Calculated properties

crystal & space group & case & theory & result \\
\hline
NbW₂MoS₈ & P3m1 & - & PBE & DOS within ~0.4 eV of E_F 0.188 states/eV per atom \\
Pt₃Ni₄Ge₃Si & P3m1 & - & r2SCAN & DOS within ~0.4 eV of E_F 0.414 states/eV per atom \\
MgCo₆P₄ & P-6m2 & +2% strain along the [0001] axis, no transverse cell relaxation & r2SCAN & DOS within ~0.4 eV of E_F 0.560 states/eV per atom; strain energy 4.365 meV per atom; stress along the uniaxial loading direction (positive for tension) 6.330 GPa \\
Ru₆Ir & P-3m1 & - & PW91 & DOS within ~0.4 eV of E_F 0.893 states/eV per atom \\
WMo2ReS8 & Imm2 & - & r2SCAN+rVV10 & DOS within ~0.4 eV of E_F 0.224 states/eV per atom \\
TiVO4 & Pmc21 & - & optB86b-vdW & DOS within ~0.4 eV of E_F 0.250 states/eV per atom; electron spin polarization in an energy window around E_F 64.46 %; max. atomic spin moment m_s 0.962 Bohr magnetons \\
Na₉Ga₄ & Cmcm & - & optB86b-vdW & DOS within ~0.4 eV of E_F 0.411 states/eV per atom \\
ordered Zr₀.₅Ti₀.₅Si & Pmc2₁ & - & LAK & DOS within ~0.4 eV of E_F 0.320 states/eV per atom \\